When neutral Se_Hg in spinel Cr2HgSe4 (28-atom cell, μ_i = μ_i(pure element)) is calculated with PET-OMat-S (machine-learned potential), the formation energy E_f is 1.32 eV.
We ran PET-OMat-S (machine-learned potential) on a neutral Li interstitial in InGa7Sb8 (space group Pmm2) (32-atom cell, from the pure elements) and found that its formation energy E_f is -0.48 eV.
We ran r2SCAN+SOC on neutral V_Pt (site 2 of 4) in tetragonal InPt9Ta2 (space group #123) (24-atom cell, μ_i = μ_i(pure element)) (remark: doubtful: it includes the strain energy of another functional's geometry) and found that its formation energy E_f is 1.83 eV.
When neutral V_Al in monoclinic AlSbSe4 (space group #12) (36-atom cell, μ_i = μ_i(pure element)) is calculated with optB88-vdW (remark: doubtful: it includes the strain energy of another functional's geometry), the formation energy E_f is 3.22 eV.